Computed values

## Sc3InGa2N6 in P3m1
LDA results
V/N: 13 Å³ per atom

## GeCSi4 in C2221
GFN1-xTB (tight binding) results
V/N: 18 Å³ per atom